Q: What does HSE06 at r2SCAN's lattice give for B on Ga's site next to Sc on Ga's site in wurtzite GaN (P63mc) (charge 0, Cs symmetry)?
A: The mean distance from B to 3 N neighbours (for the defect's B) is 1.635 Å.

Q: What does PBEsol at r2SCAN's lattice give for a B–B defect pair (B<sub>Al</sub>–B<sub>Al</sub>) in w-aluminum nitride (C1-symmetric defect with net charge +1)?
A: The mean distance from B to 3 N neighbours (for the defect's B with the shorter distance to its nearest N) is 1.524 Å and the mean distance from B to 3 N neighbours (for the defect's B with the longer distance to its nearest N) is 1.622 Å.